Calculated properties

When an In atom (bonded to 6 O; 3.94 Å from the defect) at interstitial H (charge -1; as H on metal; nearest metals Zn at 1.7 Å, In at 1.9 Å, Zn at 2.4 Å, In at 3.1 Å and Ga at 3.5 Å) in amorphous form of InGaZnO4 is calculated with r2SCAN (remark: not checked against measurements; a learned potential made the glass; usually not the lowest form at this charge; without the cell's charged background, about 0.2 eV higher per unit of positive charge; with the core hole its sign may differ), the initial-state In 1s binding energy relative to the average for indium in the defect-free film is 0.27 eV and the initial-state In 1s core-level binding energy shift relative to the same atom in the defect-free structure is -0.09 eV.